Computed values

Compound	Space group	Method	First-neighbor distance r(Bi–O) [Å]	First-neighbor distance r(Cs–O) [Å]	First-neighbor distance r(Cs–F) [Å]
orthorhombic Cs5BiO4F2	Amm2	r²SCAN+rVV10	2.00	2.88	2.89